Calculated properties

| Formula | Space group | Functional | Result |
|---|---|---|---|
| NiOSSn | P-1 | DFT-r2SCAN | electron effective mass along an axis tilted 10 degrees from [1−10] 0.71 m₀; electron effective mass along an axis tilted 12 degrees from [110] 0.91 m₀; me* (15° from c*) 3.9 m₀ |
| Cr3MnO24P6Te2 | P1 | r2SCAN+U | effective mass of electrons in the [10−1] direction 5.9 m₀ |
| MnS4SrY | P-1 | DFT-r2SCAN | effective mass of electrons at an angle of 12° to the normal of the (100) plane 2.6 m₀; effective electron mass along a direction 21° from [010] 8.9 m₀; electron effective mass along an axis tilted 15 degrees from [011] 35 m₀ |
| Ca5P2Sb | I4/mcm | r2SCAN+rVV10 | in-plane (ab) electron effective mass 0.49 m₀; me* along c 0.89 m₀ |
| Rb6I5 | C2/m | r2SCAN+rVV10 | electron effective mass along a direction 2° from [100] 1.3 m₀; me* (2° from c*) 2.6 m₀; effective mass of electrons along the crystallographic b axis 3.5 m₀ |
| GeS8V4 | I-4m2 | DFT-r2SCAN | me* along c 0.83 m₀ |
| LaVO3 | P21/c | r2SCAN+U | effective mass of electrons at an angle of 6° to the normal of the (100) plane 7.3 m₀; electron mass 6° off the c-axis 16 m₀; effective mass of electrons along the crystallographic b axis 25 m₀ |
| B2BiCaO6 | R-3 | DFT-r2SCAN | in-plane (ab) electron effective mass 1.4 m₀ |
| Sr3Ru2O9 | P-1 | DFT-r2SCAN | effective mass of electrons along the crystallographic a axis 7.5 m₀; effective electron mass along a direction 9° from [010] 12 m₀ |
| Cl2I2NiTl2 | Fmmm | r2SCAN+U+rVV10 | effective mass of electrons along the crystallographic a axis 19 m₀ |
| AsCaCoO5 | P212121 | r2SCAN+U | effective mass of electrons along the crystallographic a axis 4.7 m₀ |
| FeMo2O10 | P-1 | r2SCAN+rVV10 | electron effective mass along an axis tilted 7 degrees from [101] 12 m₀; electron effective mass along an axis tilted 11 degrees from [10−1] 14 m₀ |
| Br8Cs2Hg2Ni | C2/m | r2SCAN+U+rVV10 | me* along c 16 m₀ |
| AuF6Pu | P-1 | DFT-r2SCAN | effective mass of electrons along the crystallographic a axis 4.8 m₀ |
| Ba2Fe3O8 | P-1 | r2SCAN+U | electron effective mass along an axis tilted 12 degrees from [110] 1.6 m₀; electron effective mass along an axis tilted 9 degrees from [1−10] 5.6 m₀; me* (10° from c*) 14 m₀ |
| CMnO5 | P1 | r2SCAN+U+rVV10 | effective electron mass along a direction 20° from [010] 3.6 m₀; electron effective mass along an axis tilted 8 degrees from [11−1] 5.1 m₀; effective mass of electrons at an angle of 23° to the normal of the (100) plane 9.3 m₀ |
| BaRuO4F | P-1 | DFT-r2SCAN | electron effective mass along a direction 4° from [100] 4.7 m₀; effective electron mass along a direction 7° from [010] 8.4 m₀; me* (7° from c*) 8.8 m₀ |